DFT results

FrK3Br4 (Cmmm), on the lattice of FrK3Cl4 by DFT (r2SCAN) -> calculated minimum direct band gap 4.963 eV